glassy InGaZnO4, O atom (bonded to 1 Ga and 2 Zn; to 2 Ga and 2 Zn without the defect; 3.92 Å from the defect) at an O vacancy holding one H (charge -1; as H on metal; the missing O was bonded to 1 In, 2 Ga and 1 Zn; nearest metals Ga at 1.8 Å, Ga at 2.1 Å, In at 2.3 Å, Zn at 2.4 Å and In at 3.7 Å)
functional: DFT (r2SCAN)
remark: such values missed their lab check; a learned potential made the glass; metals trap two of the electrons, and in HSE06 such forms are almost never as stable as charge +1
C_Q(¹⁷O): 3.81 MHz
electric field gradient asymmetry parameter: 0.84